When a neutral molybdenum antisite on the sulfur site (next to 2 Mo and 1 W) in a sheet of Mo1 S6 W2 (27-atom simulation cell) is calculated with PBEsol, the total spin magnetic moment of the cell is 2 Bohr magnetons.

When niobium-site titanium in layered LiNbO2 (dopant: Ti, 25%) is calculated with PBEsol (remark: doubtful: the moment doesn't fit the electron count, so bands are partly filled on this k-mesh), the total spin magnetic moment of the cell is 0.839 Bohr magnetons and the largest single-site spin moment (m_max) is 0.482 Bohr magnetons.

When fluorine-site oxygen in rutile-type VF2 (1-in-16 doping, with +0.5% equibiaxial strain parallel to (001)) is calculated with PBEsol, the total spin magnetic moment of the cell is 23 Bohr magnetons and the largest single-site spin moment (m_max) is 2.580 Bohr magnetons.

We ran PBEsol on selenium-site antimony (site 1 of 4) in Cd3 Se2 Te1 (space group No. 156) (dopant: Sb, 25%) (remark: doubtful) and found that its total spin magnetic moment of the cell is 0.164 Bohr magnetons and its largest single-site spin moment (m_max) is 0.056 Bohr magnetons.

We ran r2SCAN on arsenic-site tin in As2 O8 Sr3 (space group No. 166) (sublattice concentration 1/4) and found that its total spin magnetic moment of the cell is 1 Bohr magnetons and its largest single-site spin moment (m_max) is 0.305 Bohr magnetons.

We ran PBE on a neutral missing antimony atom (next to 1 Al and 3 In) in Al1 Ga1 In1 Sb3 (space group No. 156) (24-atom simulation cell) (remark: doubtful: the cell isn't fully relaxed) and found that its total spin magnetic moment of the cell is 0.492 Bohr magnetons and its largest single-site spin moment (m_max) is 0.091 Bohr magnetons.

When oxygen-site chlorine in Mn1 O2 (space group No. 102) (sublattice concentration 1/24) is calculated with PW91 (remark: doubtful: the moment doesn't fit the electron count, so bands are partly filled on this k-mesh), the total spin magnetic moment of the cell is 0.505 Bohr magnetons and the largest single-site spin moment (m_max) is 2.751 Bohr magnetons.

We ran PBEsol on potassium-site calcium in F4 K1 La1 (space group No. 31) (sublattice concentration 1/4) and found that its total spin magnetic moment of the cell is 0.926 Bohr magnetons and its largest single-site spin moment (m_max) is 0.212 Bohr magnetons.

We ran PBEsol on a neutral lattice vacancy (site 2 of 2) in graphite (C) (space group No. 194) (48-atom simulation cell, +3% equibiaxial strain parallel to (0001)) (remark: doubtful: the cell's symmetry or starting geometry may have kept it from a lower structure) and found that its total spin magnetic moment of the cell is 2.081 Bohr magnetons and its largest single-site spin moment (m_max) is 0.210 Bohr magnetons.

When silicon-site gallium (6-fold site) in Ge2 N4 Si1 (space group No. 160) (sublattice concentration 1/4) is calculated with PBEsol (remark: doubtful: the moment doesn't fit the electron count, so bands are partly filled on this k-mesh), the total spin magnetic moment of the cell is 0.602 Bohr magnetons and the largest single-site spin moment (m_max) is 0.049 Bohr magnetons.

When a neutral missing arsenic atom (site 2 of 4) in Al5 As6 Ga1 (space group No. 25) (24-atom simulation cell) is calculated with PBEsol (remark: doubtful), the total spin magnetic moment of the cell is 0.224 Bohr magnetons and the largest single-site spin moment (m_max) is 0.020 Bohr magnetons.

When aluminum-site mercury in ordered Ga0.5Al0.5N (space group No. 21) (-1.5% biaxial strain in the (110) plane (cubic {100}), 1 in 8 substituted) is calculated with r2SCAN (remark: doubtful), the total spin magnetic moment of the cell is 0.935 Bohr magnetons.

We ran mBJ on nitrogen-site carbon (site 1 of 2) in Ga1 N3 Sc2 (space group No. 71) (sublattice concentration 1/15) and found that its total spin magnetic moment of the cell is 1 Bohr magnetons and its largest single-site spin moment (m_max) is 0.318 Bohr magnetons.

When O substituting for Cl (site 2 of 4) in SbI3Cl8 (space group P-1) (1 in 24) is calculated with r2SCAN+D3(BJ), the total spin magnetic moment of the cell is 1 Bohr magnetons and the largest single-site spin moment (m_max) is 0.409 Bohr magnetons.

When arsenic-site tin (site 4 of 4) in ordered In0.25Al0.75As (space group No. 160) (dopant: Sn, 6.25%) is calculated with PBE (remark: doubtful: the moment doesn't fit the electron count, so bands are partly filled on this k-mesh), the total spin magnetic moment of the cell is 0.559 Bohr magnetons and the largest single-site spin moment (m_max) is 0.121 Bohr magnetons.

When a neutral missing mercury atom (site 3 of 3) in ordered Hg0.5Zn0.5S (space group No. 156) (36-atom simulation cell) is calculated with PBEsol (remark: doubtful), the total spin magnetic moment of the cell is 0.110 Bohr magnetons and the largest single-site spin moment (m_max) is 0.026 Bohr magnetons.

We ran LDA on silicon-site indium (site 1 of 5) in ordered Ge0.5Si2.5N4 (space group No. 6) (sublattice concentration 1/10) (remark: doubtful) and found that its total spin magnetic moment of the cell is 0.328 Bohr magnetons and its largest single-site spin moment (m_max) is 0.093 Bohr magnetons.

When Bi substituting for Si (site 2 of 2) in La2Si2O7 (space group P21/m) (12.5% Bi) is calculated with PBEsol, the total spin magnetic moment of the cell is 1 Bohr magnetons and the largest single-site spin moment (m_max) is 0.261 Bohr magnetons.

When a neutral F vacancy (next to 1 Zn) in Rb2CaZnF6 (space group P4/mmm) (30-atom cell) is calculated with PBEsol+D3 (remark: doubtful), the total spin magnetic moment of the cell is 0.000 Bohr magnetons and the largest single-site spin moment (m_max) is 0.000 Bohr magnetons.

When a neutral H interstitial in Ge4Si (space group P-1) (30-atom cell) is calculated with PBE (remark: doubtful), the total spin magnetic moment of the cell is 0.138 Bohr magnetons and the largest single-site spin moment (m_max) is 0.009 Bohr magnetons.

We ran LDA on a neutral arsenic antisite on the gallium site in ordered In0.75Ga0.25P0.25As0.75 (space group No. 160) (32-atom simulation cell) (remark: doubtful) and found that its total spin magnetic moment of the cell is 0.000 Bohr magnetons.

When a neutral missing germanium atom (site 2 of 7) in Ge7 Si4 Sn1 (space group No. 156) (36-atom simulation cell) is calculated with LDA (remark: doubtful), the total spin magnetic moment of the cell is 0.300 Bohr magnetons and the largest single-site spin moment (m_max) is 0.046 Bohr magnetons.

We ran PBE on zirconium-site yttrium in O2 Zr1 (space group No. 68) (12.5% Y doping, +1.5% biaxial strain in the (110) plane) and found that its total spin magnetic moment of the cell is 0.984 Bohr magnetons and its largest single-site spin moment (m_max) is 0.049 Bohr magnetons.

We ran PBE on lithium-site lead in Al1 H6 Li1 Na2 (space group No. 225) (sublattice concentration 1/4) (remark: doubtful) and found that its total spin magnetic moment of the cell is 0.401 Bohr magnetons and its largest single-site spin moment (m_max) is 0.026 Bohr magnetons.